DFT results

* In2B2As3Bi (Fmm2): PET-OMat-S (machine-learned potential) shear modulus (Hill average) 12.03 GPa, Young's modulus (Hill average) 33.81 GPa, Poisson's ratio (Hill average) 0.405, longitudinal speed of sound in a polycrystal 3.476 km/s, transverse speed of sound in a polycrystal 1.389 km/s, elastic Debye temperature 165.2 K
* BaSrAu3Al4As (Pmm2): DFT-LDA formation energy -0.68 eV per atom